First-principles data

As₂K₂O₈Sn (space group P3̄) by r²SCAN → Bader partial charge averaged over K sites 0.88 e, Bader partial charge averaged over Sn sites 2.70 e, Bader partial charge averaged over As sites 2.83 e, Bader partial charge averaged over O sites -1.27 e
CsO₃Pa (space group Pm3̄m) by r²SCAN → Bader partial charge averaged over Cs sites 0.82 e, Bader partial charge averaged over Pa sites 2.95 e, Bader partial charge averaged over O sites -1.26 e
Au₆GeMn (space group I4/mmm) by r²SCAN → Bader partial charge averaged over Mn sites 1.07 e, Bader partial charge averaged over Au sites -0.26 e, Bader partial charge averaged over Ge sites 0.50 e
In₂S₅Sn₂ (space group C2/m) by r2SCAN+rVV10 → Bader partial charge averaged over In sites 1.32 e, Bader partial charge averaged over Sn sites 1.10 e, Bader partial charge averaged over S sites -0.97 e
MnCu8Ga2 (space group C2/m) by r²SCAN → Bader partial charge averaged over Mn sites 0.70 e, Bader partial charge averaged over Cu sites -0.14 e, Bader partial charge averaged over Ga sites 0.19 e
Np₂PuRb₂Se₆ (space group C2/m) by r2SCAN+rVV10 → Bader partial charge averaged over Rb sites 0.81 e, Bader partial charge averaged over Np sites 1.84 e, Bader partial charge averaged over Pu sites 1.77 e, Bader partial charge averaged over Se sites -1.18 e
Rh4Zn3As (space group P4/mmm) by r²SCAN → Bader partial charge averaged over Rh sites -0.42 e, Bader partial charge averaged over Zn sites 0.51 e, Bader partial charge averaged over As sites 0.13 e
RbKReH9 (space group Pnma) by r²SCAN → Bader partial charge averaged over Rb sites 0.83 e, Bader partial charge averaged over K sites 0.87 e, Bader partial charge averaged over Re sites 1.23 e, Bader partial charge averaged over H sites -0.33 e